Simulation summary

r²SCAN gives AuSb6 in No. 148 a spectral width of the hyperbolic region of 0.00 eV, a C* of 0.00, a lightness index L* of 96, a CIELAB a* of 0.00, a CIELAB b* of 0.00 and a minimum plasma frequency over polarization directions of 8.41 eV.

r²SCAN gives AuPtSc2 in No. 123 a spectral width of the hyperbolic region of 0.00 eV, a C* of 34, a lightness index L* of 70, a CIELAB a* of 10, a CIELAB b* of 32 and a minimum plasma frequency over polarization directions of 6.41 eV.